Computed values

Within PBEsol+D3(BJ)-ATM, cubic RuRh₃ intermetallic (Pm3̄m, cubic) is found to have a volume per atom of 13.2 Å³/atom. Within r²SCAN, a neutral Ni vacancy (site 1 of 4) in MnFe2Ni5 (C222) (32-atom cell) is found to have a DOS within ~0.4 eV of EF of 0.623 states/eV per atom, a near-EF spin polarization of -53.31 %, a total magnetization of the cell of 51.16 μB and a highest spin magnetic moment among all atomic sites of 3.485 μB. The (112̄0) surface of rhombohedral magnesium cadmium sulfide Mg₄CdS₅ (R3m, rhombohedral) (4.1 Å film) was studied in revTPSS, where its ionization potential equals 6.60 eV. The (110) surface of rutile TiO₂ (P4₂/mnm, tetragonal) (6.5 Å film) was studied in PBEsol+U, where its calculated bandgap energy equals 2.67 eV. When bulk TiO2 (rutile, P42/mnm) is measured, the band gap is 3.0 eV.